{"formula": "ordered Hf0.5Zr0.5O2", "sg": "Pc", "case": "lanthanum–tungsten defect pair (La_Zr–W_Hf), polar orthorhombic phase, Hf and Zr in alternate (001) planes, charge -1, spin 1, about C1 symmetry, nucleus: W with 7 O at 1.93 to 2.26 Å, part of the defect and with the most spin", "xc": "PBEsol on HSE06 geometries", "remark": "transition-metal guests' couplings missed their lab check; the orbital term is left out, and may be large; the isotropic part lacks core polarization", "anisotropic ¹⁸³W hyperfine coupling constant b (A∥ = a + 2b) [MHz]": 8.80}
{"formula": "monoclinic HfO2", "sg": "P21/c", "case": "Sr on Hf's site next to W on Hf's site, charge -1, spin 1/2, about C1 symmetry, nucleus: W with 7 O at 1.88 to 2.23 Å, part of the defect and with the most spin", "xc": "DD-PBE0 on HSE06 geometries", "remark": "transition-metal guests' couplings missed their lab check; the orbital term is left out, and may be large; the isotropic part lacks core polarization", "anisotropic ¹⁸³W hyperfine coupling constant b (A∥ = a + 2b) [MHz]": -32.1}